Computed values

r2SCAN+U gives caesium diuranate (C2/m) a G of 22 GPa and an elastic modulus of 57 GPa.
r2SCAN+U predicts that Mn1 Ni1 O3 (R3c) has a G of 119 GPa and an elastic modulus of 300 GPa.
r2SCAN meta-GGA predicts that Co1 Mg1 Mn3 Ni3 (Pmmm) has a G of 94 GPa and an elastic modulus of 233 GPa.
DFT (PBEsol) predicts that C1 V3 Zn3 (Fd3̄m) has a G of 113 GPa and an elastic modulus of 280 GPa.
r2SCAN+rVV10 gives As2 Cd2 Sn1 (P3̄m1) a G of 31 GPa and an elastic modulus of 79 GPa.
r2SCAN meta-GGA predicts that Al1 Ga1 Ni6 (P4/mmm) has a G of 96 GPa and an elastic modulus of 249 GPa.
r2SCAN meta-GGA predicts that Cu5 Nb1 O25 Ta4 Ti5 (Pnma) has a G of 24 GPa and an elastic modulus of 68 GPa.
r2SCAN+rVV10 gives Ca7 N4 Pm5 Sn2 Tl2 (P2/m) a G of 50.8 GPa and an elastic modulus of 122 GPa.
r2SCAN meta-GGA gives Rh2 Sn1 Ta1 (I4/mmm) a G of 68.1 GPa and an elastic modulus of 185 GPa.
r2SCAN meta-GGA predicts that YPt4In2 (I4/mmm) has a G of 37 GPa and an elastic modulus of 102 GPa.
r2SCAN meta-GGA gives Mn3 O4 Zn1 (I4̄2m) a G of 27 GPa and an elastic modulus of 76 GPa.
r2SCAN+U predicts that F6 Fe1 Mn1 (C2/c) has a G of 33 GPa and an elastic modulus of 71 GPa.
r2SCAN+U gives LiMgMnMoO4 (I-4m2) a G of 91 GPa and an elastic modulus of 228 GPa.
r2SCAN meta-GGA gives alpha-silver aluminium oxide a G of 63 GPa and an elastic modulus of 169 GPa.
r2SCAN+rVV10 predicts that NaLiS (P4/nmm) has a G of 24 GPa and an elastic modulus of 60 GPa.
r2SCAN+rVV10 gives Ba1 S1 Se2 (P4̄2₁m) a G of 22 GPa and an elastic modulus of 54 GPa.